Task: estimate the r2SCAN result for La<sub>9</sub>Ni<sub>2</sub>Sb<sub>3</sub>As<sub>6</sub> (space group R-3m, #166) (NSP calculation).
Answer: density 6.36 g/cm³, cohesive energy 5.02 eV/atom and states at Fermi level 0.15 per eV per atom

Q: What does r2SCAN give for LuAgF<sub>4</sub> (space group P-6, #174)?
A: The density is 8.03 g/cm³, the energy above competing phases is 13 meV/atom and the cohesive energy is 5.10 eV/atom.

Task: estimate the r2SCAN+rVV10 result for Ca2AuSb (space group Cmcm).
Answer: density 5.60 g/cm³, energy above competing phases 163 meV/atom, cohesive energy 3.63 eV/atom and states at Fermi level 0.31 per eV per atom

Q: What does r2SCAN give for NiZr<sub>3</sub>SbTe<sub>5</sub> (space group P-1, #2)?
A: The density is 6.01 g/cm³, the cohesive energy is 4.43 eV/atom and the states at Fermi level is 0.308 per eV per atom.